Calculated properties

Mg2PdCd2 (space group I4/mmm, No. 139), (001) surface plane by DFT-r2SCAN → surface formation energy 0.7 J m⁻²
Cd32SnTe31 (space group P-43m) by r2SCAN+rVV10 → volume per atom 35 Å3/atom
Ge2Sb2Se5 (space group P-3m1, No. 164) by r2SCAN+rVV10 → calculated band gap 0.3 eV
K2PbO3 (space group Cmc2_1, No. 36) by evGW0 → calculated band gap 3.8 eV
Hf3TaGa2 (space group Fmm2, No. 42), (001) surface plane by DFT-r2SCAN → surface formation energy 2.5 J m⁻²
YMn2GeSi (space group I4mm) by DFT-r2SCAN → B_0 91 GPa
A-type Nd2O3, U: 5, valence: 3 by r2SCAN+U, with Nd³⁺ and U = 5 eV → r2SCAN+U energy of the highest occupied 4f state -2.1 eV, energy position of the first unoccupied 4f state from r²SCAN+U 4.8 eV
stannite Cu2ZnSiTe4 (space group I-42m, No. 121) by DFT-HSE06 → calculated band gap 1.0 eV; vs measured: band gap 1.47 eV (stannite, 300 K, direct)